DFT results

We ran r²SCAN on Nb6GaPb (space group Pm-3) and found that its volume is 18.2 Å3/atom.
When Al5N2P2Sb (space group R3m, No. 160) (on the lattice of Ga5N2P2Sb) is calculated with mBEEF (remark: doubtful), the mean density of states in a window of roughly ±0.2 eV centred on E_F is 0.160 states/eV per atom.
When Mo2Co3Ag2 (space group R3m) (on the lattice of Ti2Co3Ag2) is calculated with GGA-PBEsol, the mean density of states in a window of roughly ±0.2 eV centred on E_F is 1.172 states/eV per atom, the spin polarization ratio near the Fermi energy is -28.79 % and the largest single-site spin moment (m_max) is 1.752 μ_B.
We ran MACE-MPA-0 (machine-learned potential) on LaAlB2O6 (space group R-3, No. 148) and found that its polycrystalline shear modulus in the Voigt-Reuss-Hill approximation is 58.07 GPa, its modulus of elasticity (Hill average) is 154.4 GPa, its c11 is 310.3 GPa, its c12 is 112.9 GPa, its c13 is 96.75 GPa and its c33 is 179.2 GPa.